DFT-r2SCAN run on RbMn2P2H (space group I4mm) finished: largest altermagnetic splitting = 1.00 eV, mean altermagnetic splitting = 0.336 eV, lead of the best altermagnetic order over the best other = 15.8 meV per magnetic atom